DFT results

Compound & System & Functional & Remark & Initial-state O 1s binding-energy shift (relative to its element's mean in the defect-free film) [eV] & Initial-state O 1s binding-energy shift (relative to the same atom without the defect) [eV] \\
\hline
amorphous GaZnO_x (Ga/Zn = 2/1) & O atom (bonded to 3 Ga and 1 Zn; 2.96 Å from the defect) at interstitial H (charge +1; as a hydroxyl; nearest metals Ga at 2.4 Å, Ga at 2.5 Å, Zn at 2.8 Å, Zn at 2.9 Å and Zn at 3.3 Å) & r2SCAN & not checked against measurements; a learned potential made the glass; includes a lasting rearrangement of the glass; without the cell's charged background, about 0.2 eV higher per unit of positive charge; with the core hole its sign may differ & -0.08 & 0.41 \\